First-principles data

Q: What does r2SCAN+U give for KMn$_{5}$O$_{10}$ (P-1)?
A: The calculated density is 4.17 g/cm^3 and the E$_{hull}$ (compound itself excluded from the hull) is 10 meV/atom.

Task: estimate the r2SCAN result for LiGe$_{2}$N$_{3}$ (Cmc2$_{1}$).
Answer: ε$_{inf}$ 4.82, frequency of the softest optical mode at the Brillouin-zone center 166 cm⁻¹ and top of the phonon spectrum at Γ with the LO–TO correction applied 957 cm⁻¹

Q: What does r2SCAN+rVV10 give for Na$_{3}$Mn$_{8}$As$_{3}$Te$_{5}$ (Pmm2)?
A: The E$_{f}$ is -0.60 eV/atom.

Task: estimate the HSEsol result for KNa$_{2}$Be$_{3}$Sb$_{3}$ (P-6m2).
Answer: net spin moment 0.00 Bohr magnetons per atom

Q: What does HSE06 give for cubic Rb$_{2}$KYF$_{6}$?
A: The net spin moment is 0.00 Bohr magnetons per atom.

Task: estimate the r2SCAN result for delta′-LiAl$_{3}$.
Answer: G-modulus 50 GPa and Young modulus 121 GPa

Q: What does r2SCAN give for LaAuO$_{2}$F$_{2}$ (C2/c)?
A: The net spin moment is 0.00 Bohr magnetons per atom.

Q: What does HSE06 give for NaTeO2Cl (P21/m)?
A: The E$_{f}$ is -1.32 eV/atom.

In the lab, BP (sphalerite, F-43m) shows a density of 2.9 g/cm³ (low-temperature form). In the lab, BP (zincblende, F-43m) shows a cohesive energy of 5.2 eV per atom.
Q: What does r2SCAN give for BP (P6$_{3}$/mmc)?
A: The calculated density is 1.85 g/cm^3, the E$_{hull}$ (compound itself excluded from the hull) is 405 meV/atom and the E$_{coh}$ is 4.87 eV/atom.

Task: estimate the r2SCAN+rVV10 result for RbLiLu$_{2}$S$_{4}$ (R-3m).
Answer: E$_{f}$ -2.11 eV/atom

Task: estimate the r2SCAN result for La$_{2}$H$_{3}$Se (P-3m1).
Answer: calculated density 5.96 g/cm^3, E$_{hull}$ (compound itself excluded from the hull) 64 meV/atom, E$_{coh}$ 4.08 eV/atom and N(E$_{F}$) 0.37 per eV per atom

Task: estimate the the learned potential PET-MAD, at its own relaxed structure and not DFT's result for CaO$_{6}$H$_{11}$Cl (C2).
Answer: MLIP-relaxed volume 8.11 Å^3/atom, E$_{f}$ (MLIP energies, MLIP-relaxed geometries) -1.290 eV/atom and MLIP energy above competing phases (MLIP-relaxed structures) 32 meV/atom

Q: What does PBEsol+Gutzwiller give for CaLa$_{3}$V$_{4}$O$_{12}$ (P-42m)?
A: The mass enhancement in the Gutzwiller approximation is 1.21, the Sommerfeld constant per mole of formula units from the Gutzwiller method is 46.6 mJ/(mol K²) and the single-axis root-mean-square local moment of the most magnetic atom in the Gutzwiller approximation is 1.61 μ_B.

Task: estimate the r2SCAN+rVV10 result for CrThRuO$_{6}$ (P-31c).
Answer: calculated density 7.13 g/cm^3, E$_{hull}$ (compound itself excluded from the hull) 68 meV/atom and E$_{coh}$ 6.28 eV/atom

Q: What does r2SCAN give for Li$_{2}$Cu$_{2}$O$_{3}$ (Immm)?
A: The E$_{f}$ is -1.28 eV/atom.

Q: What does r2SCAN+D4 give for SCl4 (P-1)?
A: The frequency of the softest optical mode at the Brillouin-zone center is 27 cm⁻¹ and the top of the phonon spectrum at Γ with the LO–TO correction applied is 458 cm⁻¹.

Task: estimate the HSE06 result for orthorhombic CsZn2AuSe3 (P2221).
Answer: computed band gap 3.05 eV

Task: estimate the vdW-DF3-opt2 result for NaGaS$_{2}$ (C2/c).
Answer: E$_{f}$ -0.97 eV/atom

Q: What does r2SCAN linear response give for Li$_{2}$VO$_{2}$ (P-3m1)?
A: The paramagnetic Curie temperature θ$_{p}$ from linear-response theory is -1213 K.

Q: What does PBE give for HfMoSi (P-62m)?
A: The net spin moment is 0.00 Bohr magnetons per atom.

Q: What does the Wannier-Mott model (on r2SCAN's masses and permittivity) give for Tl$_{3}$BSe$_{3}$ (P2$_{1}$/m) (remark: by the Wannier-Mott model)?
A: The computed exciton binding energy included in the optical gap is 0.06 eV.

Task: estimate the r2SCAN result for K$_{4}$IrO$_{5}$ (I4).
Answer: average volume per atom 17.4 Å^3/atom

Task: estimate the r2SCAN result for Ca$_{2}$InAl$_{3}$P$_{4}$ (P3m1).
Answer: average volume per atom 22.1 Å^3/atom

Task: estimate the r2SCAN+U+rVV10 result for WTc$_{3}$N$_{4}$Cl$_{8}$ (C2).
Answer: E$_{f}$ -0.55 eV/atom